Calculated properties

* monoclinic ordered In0.25Al0.75N (Cm), carbon incorporated on the nitrogen sublattice, site 2a at 0.69 0 0.69: r2SCAN with HSE06 band edges transition level ε(+/0) measured from the VBM 0.49 eV, transition level ε(+/0) measured down from the CBM 3.01 eV, transition level ε(0/-) measured from the VBM 1.25 eV, transition level ε(0/-) measured down from the CBM 2.26 eV
* monoclinic Na3Cd2AsO6 (C2/m): DFT-r2SCAN volume per atom 11.9 Å^3/atom
* tetragonal CuHg2AlS4 (I-4), copper-on-mercury antisite defect, site 2b at 0 0 0.5: r2SCAN with HSE06 band edges (remark: further charges may be stable) unpaired electron count at charge 0 1, unpaired electron count at charge -1 0.00
* hexagonal Li3P (P6_3/mmc), phosphorus vacancy, in the growth that favours it most: r2SCAN with HSE06 band edges (remark: further charges may be stable) formation energy (charge +3, Fermi level at VBM) -0.75 eV, formation energy (charge +2, Fermi level at VBM) -1.13 eV, formation energy (charge +1, Fermi level at VBM) -0.65 eV, formation energy (charge 0, Fermi level at VBM) 0.61 eV
* Al2SeO6 (Pnnm), (101) surface, ending in O over AlO, from the bulk band edges: DFT-r2SCAN E_vac − E_CBM 4.48 eV
* MgCd4Se5 (I-4), V on Mg's site: r2SCAN+rVV10 with HSE06 band edges 300 K emission peak width (FWHM) for capture of a VBM hole by the 0 charge state 0.31 eV
* tetragonal Hf2PdSb3 (P-4m2), isolated Rh solute atom: DFT-r2SCAN (remark: it replaces Pd) dissolution enthalpy under solute-saturated conditions 1.03 eV, misfit volume ΔV -1.9 Å³ per solute atom
* monoclinic Mg4W2O9(001) slab (C2/c), top layer Mg, then 3 O: r2SCAN+U W magnetic moment (topmost sites, within atomic spheres) 0.38 μB